Computed values

Formula; System; Theory; Remark; Result
gas-phase dissociative ionization e⁻ + ZrCl3(OSiMe3) → ZrCl3 + OSiMe3⁺ (rearranged) + 2 e⁻; -; PBE0-D3(BJ)//ωB97X-D3(BJ); not checked against measurements; thermochemical reaction threshold ΔE(0 K) 11.70 eV
nitrogen incorporated in place of oxygen in a low-density amorphous InGaZnO₄ network (mass density 4.75 g/cm³); at an O site originally bonded to Ga at 1.82 Å, In at 2.06 Å, In at 2.11 Å; HSE; "a learned potential made the glass; not checked against measurements, and a related check on crystals missed; one site in one model"; "reaction energy ΔE for V_O (charge 0) + ½N₂ → filled site (charge -1) with EF at the conduction band minimum (negative if favourable) 1.08 eV; reaction energy ΔE for V_O (charge +2) + ½N₂ → filled site (charge -1) with EF at the conduction band minimum (negative if favourable) 0.53 eV"
dissociation of adsorbed SiI₃ into SiI₂* and I* on Si-terminated t-WSi₂(112) (tetragonal); -; harmonic transition-state theory on RPBE//rev-vdW-DF2; a pose with a barely broken bond is lower; log10 kb (s⁻¹ per site, unit coverages) at 300 °C 5.2
In₂O₃ with an amorphous structure; In atom (bonded to 5 O at 2.07 to 2.33 Å), defect-free, quenched sample 1; HSE06 on r2SCAN geometries; "such values missed their lab check, which had only other elements; a learned potential made the glass"; ¹¹⁵In nuclear quadrupole coupling constant (C_Q) -261 MHz